ScYO₂Se [P2₁/m, no. 11], F_O defect, 2e site, x = 0.97, y = 0.25, z = 0.1, in the growth limit that most favours the defect by r²SCAN with HSE06 band edges (remark: further charges may be stable) -> formation energy at the VBM for charge state +1 -2.07 eV, formation energy at the VBM for charge state 0 0.81 eV
α-dibismuth trimolybdenum dodecaoxide, V_Bi defect, 4e site, x = 0.09, y = 0.13, z = 0.42, in the growth limit that most favours the defect by r²SCAN with HSE06 band edges (remark: further charges may be stable) -> formation energy at the VBM for charge state +3 2.67 eV, formation energy at the VBM for charge state +2 2.83 eV, formation energy at the VBM for charge state +1 3.58 eV, formation energy at the VBM for charge state 0 4.78 eV, formation energy at the VBM for charge state -1 6.28 eV, formation energy at the VBM for charge state -3 8.05 eV
Cu2CdSnSe2S2 [Fmm2], N on S's site, in the growth that favours it most by r²SCAN with HSE06 band edges -> formation energy at the VBM for charge state 0 3.32 eV, formation energy at the VBM for charge state -1 3.37 eV
Bi2O2Se [C2/c], N on O's site, in the growth that favours it most by r²SCAN+rVV10 with HSE06 band edges (remark: further charges may be stable) -> formation energy at the VBM for charge state +3 0.67 eV, formation energy at the VBM for charge state +1 1.90 eV, formation energy at the VBM for charge state 0 2.96 eV, formation energy at the VBM for charge state -1 3.47 eV
zinc telluride, Zr_Zn defect, under the most favorable growth conditions for the defect by r²SCAN+rVV10 with HSE06 band edges (remark: further charges may be stable) -> formation energy at the VBM for charge state -4 11.89 eV
α-PbO2-type GeO2 [Pbcn], Al on Ge's site, in the growth that favours it most by r²SCAN with HSE06 band edges (remark: further charges may be stable) -> formation energy at the VBM for charge state +1 2.29 eV, formation energy at the VBM for charge state 0 1.47 eV, formation energy at the VBM for charge state -1 2.71 eV
Sr₇ZrB₆O₁₈ [R3̄, no. 148], V_Zr defect, under the most favorable growth conditions for the defect by r²SCAN with HSE06 band edges -> formation energy at the VBM for charge state +1 5.84 eV, formation energy at the VBM for charge state -2 9.13 eV, formation energy at the VBM for charge state -3 9.99 eV, formation energy at the VBM for charge state -4 12.96 eV
bismuth sesquioxide [P2₁/c, no. 14], C_O defect, 4e site, x = 0.22, y = 0.05, z = 0.34, in the growth limit that most favours the defect by r²SCAN with HSE06 band edges (remark: further charges may be stable) -> formation energy at the VBM for charge state +4 -3.67 eV, formation energy at the VBM for charge state +2 1.44 eV, formation energy at the VBM for charge state +1 2.96 eV, formation energy at the VBM for charge state 0 5.12 eV, formation energy at the VBM for charge state -1 7.52 eV, formation energy at the VBM for charge state -2 9.01 eV
Ga₅Sc₃O₁₂ [Ia3̄d, no. 230], Ga_Sc defect, under the most favorable growth conditions for the defect by r²SCAN with HSE06 band edges -> formation energy at the VBM for charge state -2 10.38 eV
K2NiF4-type calcium orthosilicate, Oᵢ defect, under the most favorable growth conditions for the defect by r²SCAN with HSE06 band edges -> formation energy at the VBM for charge state +1 2.20 eV, formation energy at the VBM for charge state 0 2.90 eV, formation energy at the VBM for charge state -1 6.04 eV, formation energy at the VBM for charge state -2 9.19 eV
AgCd2AlO4 [I-42m], Li on Cd's site, in equilibrium with the phases into which the crystal would decompose by r²SCAN with HSE06 band edges (remark: further charges may be stable) -> formation energy at the VBM for charge state 0 1.59 eV, formation energy at the VBM for charge state -1 2.45 eV
yavapaiite-type BaGeP₂O₈ [C2/m, no. 12], Hᵢ defect, under the most favorable growth conditions for the defect by r²SCAN with HSE06 band edges -> formation energy at the VBM for charge state +1 -2.00 eV, formation energy at the VBM for charge state 0 3.03 eV, formation energy at the VBM for charge state -1 7.15 eV
dicalcium stannate [Imma, no. 74], Al_Sn defect, under the most favorable growth conditions for the defect by r²SCAN with HSE06 band edges (remark: further charges may be stable) -> formation energy at the VBM for charge state 0 1.94 eV, formation energy at the VBM for charge state -1 3.43 eV
LiBeN [P21/c], Li on Be's site, in the growth that favours it most by r²SCAN with HSE06 band edges -> formation energy at the VBM for charge state 0 1.67 eV, formation energy at the VBM for charge state -1 2.93 eV
Mg₃CaGeN₄ [Cm, no. 8], Co_Mg defect, 2a position, fractional coordinates 0.34, 0, 0.54, equilibrated with the crystal's decomposition phases by r²SCAN with HSE06 band edges (remark: further charges may be stable) -> formation energy at the VBM for charge state +1 -0.09 eV, formation energy at the VBM for charge state 0 1.11 eV
BaTi5O11 [P21/c], interstitial H, in the growth that favours it most by r²SCAN with HSE06 band edges (remark: further charges may be stable) -> formation energy at the VBM for charge state +1 -2.49 eV
CdAg₂SiTe₄ [I4̄2m, no. 121], Sm_Cd defect, under the most favorable growth conditions for the defect by r²SCAN+rVV10 with HSE06 band edges -> formation energy at the VBM for charge state +1 1.05 eV, formation energy at the VBM for charge state 0 2.15 eV
Bi2O2(TeO3) [Aem2], N on O's site, site 8d at 0.43 0.14 0.21, in the growth that favours it most by r²SCAN+rVV10 with HSE06 band edges -> formation energy at the VBM for charge state +1 2.48 eV, formation energy at the VBM for charge state 0 3.76 eV, formation energy at the VBM for charge state -1 4.65 eV
BaZnBO₃F [P6̄, no. 174], V_Zn defect, under the most favorable growth conditions for the defect by r²SCAN with HSE06 band edges -> formation energy at the VBM for charge state +2 3.61 eV, formation energy at the VBM for charge state +1 3.86 eV, formation energy at the VBM for charge state -1 4.72 eV, formation energy at the VBM for charge state -2 7.25 eV
InBi₃Te₆ [R3m, no. 160], V_Bi defect, 3a site (0, 0, 0.1), most favorable growth conditions for the defect by r²SCAN+rVV10 with HSE06 band edges (remark: further charges may be stable) -> formation energy at the VBM for charge state +1 0.91 eV, formation energy at the VBM for charge state -1 1.93 eV, formation energy at the VBM for charge state -3 1.94 eV
Zr₃GeO₈ [I4̄2m, no. 121], V_Zr defect, 4d (0, 0.5, 0.25), growth limit minimizing the defect's ΔHf by r²SCAN with HSE06 band edges -> formation energy at the VBM for charge state +4 3.31 eV, formation energy at the VBM for charge state +3 3.96 eV, formation energy at the VBM for charge state +2 4.80 eV, formation energy at the VBM for charge state +1 5.53 eV, formation energy at the VBM for charge state 0 7.19 eV, formation energy at the VBM for charge state -1 8.87 eV
Ga4Sb3As [I-42m], Sb on As's site, in the growth that favours it most by r²SCAN+rVV10 with HSE06 band edges -> formation energy at the VBM for charge state 0 -0.03 eV
LaSrSbTe [R3m, no. 160], Tb_La defect, under the most favorable growth conditions for the defect by r²SCAN+rVV10 with HSE06 band edges -> formation energy at the VBM for charge state 0 0.20 eV
FeSi4P4 [P1], Si vacancy, site 1a at 0.85 0.97 0.7, in the growth that favours it most by r²SCAN with HSE06 band edges (remark: further charges may be stable) -> formation energy at the VBM for charge state 0 2.72 eV, formation energy at the VBM for charge state -1 3.98 eV, formation energy at the VBM for charge state -2 5.45 eV, formation energy at the VBM for charge state -3 7.25 eV, formation energy at the VBM for charge state -4 9.87 eV
zinc hexathiohypodiphosphate [C2/m, no. 12], Hᵢ defect, under the most favorable growth conditions for the defect by r²SCAN+rVV10 with HSE06 band edges -> formation energy at the VBM for charge state +1 0.02 eV, formation energy at the VBM for charge state 0 2.31 eV, formation energy at the VBM for charge state -1 3.34 eV
Li8N2Se [I41md], interstitial H, in the growth that favours it most by r²SCAN with HSE06 band edges -> formation energy at the VBM for charge state +1 -1.25 eV, formation energy at the VBM for charge state -1 3.46 eV
Ruddlesden–Popper In₂La₂BaO₇, V_In defect, under the most favorable growth conditions for the defect by r²SCAN with HSE06 band edges -> formation energy at the VBM for charge state -3 8.16 eV
barium metatantalate [P3̄1m, no. 162], K_Ba defect, under the most favorable growth conditions for the defect by r²SCAN with HSE06 band edges -> formation energy at the VBM for charge state +1 1.96 eV, formation energy at the VBM for charge state 0 2.06 eV, formation energy at the VBM for charge state -1 3.11 eV
Cs2Ac2ZrSe6 [C2/m, No. 12], thulium atom occupying an actinium lattice site, optimal growth conditions for forming the defect by r²SCAN+rVV10 with HSE06 band edges -> formation energy at the VBM for charge state +2 -0.51 eV, formation energy at the VBM for charge state +1 -0.45 eV, formation energy at the VBM for charge state 0 0.06 eV
monoclinic ZrO2 [P21/c], Si on O's site, site 4e at 0.43 0.17 0.66, in the growth that favours it most by r²SCAN with HSE06 band edges (remark: further charges may be stable) -> formation energy at the VBM for charge state +4 -9.82 eV, formation energy at the VBM for charge state +3 -6.02 eV, formation energy at the VBM for charge state +2 -3.14 eV, formation energy at the VBM for charge state 0 5.21 eV, formation energy at the VBM for charge state -1 9.92 eV, formation energy at the VBM for charge state -2 14.42 eV
CuNa₂H₃ [Cmce, no. 64], Ca_Na defect, 8f site at (0, 0.15, 0.57), in equilibrium with the host's decomposition products by r²SCAN with HSE06 band edges -> formation energy at the VBM for charge state +1 -1.17 eV, formation energy at the VBM for charge state -1 4.60 eV
ordered Hg₀.₇₅Cd₀.₂₅S [I4̄2m, no. 121], V_Hg defect, 4d (0, 0.5, 0.25), growth limit minimizing the defect's ΔHf by r²SCAN+rVV10 with HSE06 band edges (remark: further charges may be stable) -> formation energy at the VBM for charge state +4 0.35 eV, formation energy at the VBM for charge state +2 0.74 eV, formation energy at the VBM for charge state 0 1.53 eV, formation energy at the VBM for charge state -2 2.75 eV